Simulation summary

rev-vdW-DF2 run on the reaction Mo(CH2CHCH2)Cp(CO)2* → MoCp(CO)2* + CH2CHCH2* on Mo(110) precovered with 9.1 CO per nm², 1.75 nm² cell (remark: the barrier may be far too high, as the path may not begin at the reactant's lowest pose) finished: length of the breaking Mo-C bond in the transition state = 2.97 Å, imaginary frequency of the transition state (magnitude, rigid slab) = 96 cm-1, net charge on the adsorbate at the saddle point (Bader partitioning) = -1.69 e, zero-point energy correction to the forward activation energy = -0.05 eV